HSE06-D3(BJ)//r²SCAN+rVV10 predicts that the etch step (*Si)3SiF + HF(g) → (*Si)2SiF2 + *SiH (HF breaking the Si-Si back bond) on Si(111) capped by a monolayer of F, one on each topmost Si (1.15 nm^2 surface supercell) (remark: not checked against measurements) has an adsorption energy before reaction (negative if bound) of -0.08 eV and a reaction energy (from the separated reactants to the product) of -0.31 eV.
HSE06-D3(BJ)//r²SCAN+rVV10 with a ωB97M-V cluster correction gives the reaction Si-H* + MoO2Cl2 → Si-MoO2Cl* + HCl (ligand exchange on a hydrogen-ended surface) on Si0.5Ge0.5(100)-(2×1), with one H on each dimer atom (1.22 nm² cell) (remark: not checked against measurements; one random arrangement of the alloy) an adsorption energy before reaction (negative if bound) of -0.62 eV, a reaction energy (from the separated reactants to the separated products) of 0.36 eV, a reaction energy (from the separated reactants to the adsorbed products, before desorption) of 0.07 eV and a desorption energy of the gaseous product of 0.29 eV.
HSE06-D3(BJ)//r²SCAN+rVV10 gives the etch step (*O)SiF3 + H2O(g) → *OH + SiF3(OH)(g) (H2O breaking the last Si-O back bond; once the site has reacted with 2 HF) on amorphous SiO2 with 4.1 OH per nm² (at a site where one Si atom starts bonded to F at 1.57, F at 1.57, F at 1.57, O at 1.59 Å, 1.45 nm² cell) (remark: not checked against measurements; one patch of a glass that a learned potential made; one site of one small amorphous model; the surface is metastable, as it has a lower form) an adsorption energy before reaction (negative if bound) of -0.82 eV, a reaction energy (from the separated reactants to the separated products) of 0.31 eV, a reaction energy (from the separated reactants to the separated products, at the best site found) of 0.30 eV, a reaction energy (from the separated reactants to the adsorbed products, before desorption) of -0.37 eV and a desorption energy of the gaseous product of 0.68 eV.
HSE06-D3(BJ)//r²SCAN+rVV10 predicts that the reaction Si3H8(g) → SiH(SiH3)2* + H* (dissociative adsorption) at the two atoms of one dimer (bare Ge and bare Ge) on otherwise hydrogen-terminated Ge(001) 2x1 surface (periodic surface cell, 2.56 nm²) (remark: not checked against measurements) has an adsorption energy before reaction (negative if bound) of -0.85 eV and a reaction energy (from the separated reactants to the product) of -2.23 eV.
HSE06-D3(BJ)//r²SCAN+rVV10 gives the reaction N-H* + Ti(NMe2)4 → N-Ti(NMe2)3* + HNMe2 (first ligand exchange) on β-Si₃N₄(0001) with 6.0 surface NH₂ and 6.0 surface NH species per square nanometre (periodic surface cell, 1.50 nm²) (remark: not checked against measurements) an adsorption energy before reaction (negative if bound) of -0.89 eV, a reaction energy (from the separated reactants to the separated products) of -0.49 eV, a reaction energy (from the separated reactants to the separated products, at the best site found) of -0.50 eV and a reaction energy (from the separated reactants to the adsorbed products, before desorption) of -0.10 eV.
RPBE//r²SCAN+rVV10 predicts that the etch step *GaCl + HCl(g) → *GaCl-Cl + H (on 1 N) (HCl splitting its H-Cl bond) on GaN(0001), with three Cl for every four top Ga atoms (one N at the site coordinated before the step to Ga at 1.93, 1.94, 1.95 and 1.98 Å, 1.05 nm² simulation cell) (remark: not checked against measurements; the polar slab has an unscreened field) has an adsorption energy before reaction (negative if bound) of 0.05 eV and a reaction energy (from the separated reactants to the product) of 2.03 eV.
RPBE//r²SCAN+rVV10 predicts that the etch step *TiF + HF(g) → *TiF-F + H (on 1 OH) (HF splitting its H-F bond; once the site has reacted with 1 HF) on bare anatase TiO2(001) (1.28 nm² cell) (remark: not checked against measurements) has an adsorption energy before reaction (negative if bound) of -0.22 eV and a reaction energy (from the separated reactants to the product) of -0.18 eV.
rev-vdW-DF2//r²SCAN+rVV10 predicts that the reaction N-H* + AlBr3 → N-AlBr2* + HBr (first ligand exchange) on AlN(10-10) with adsorbed NH₂ (one per top Al) and H (one per top N) (periodic surface cell, 0.93 nm²) (remark: not checked against measurements) has an adsorption energy before reaction (negative if bound) of -2.16 eV, a reaction energy (from the separated reactants to the separated products) of -0.93 eV, a reaction energy (from the separated reactants to the separated products, at the best site found) of -1.37 eV, a reaction energy (from the separated reactants to the adsorbed products, before desorption) of -2.23 eV and a desorption energy of the gaseous product of 1.30 eV.
HSE06-D3(BJ)//r²SCAN+rVV10 predicts that the reaction O-H* + SnMe4 → O-SnMe3* + CH4 (first ligand exchange) on hydroxylated β-Ga2O3(010), with 5.8 terminal OH and 5.8 bridging OH per nm² (1.37 nm² cell) (remark: not checked against measurements) has an adsorption energy before reaction (negative if bound) of -0.64 eV, a reaction energy (from the separated reactants to the separated products) of -1.04 eV, a reaction energy (from the separated reactants to the separated products, at the best site found) of -1.18 eV, a reaction energy (from the separated reactants to the adsorbed products, before desorption) of -1.25 eV and a desorption energy of the gaseous product of 0.21 eV.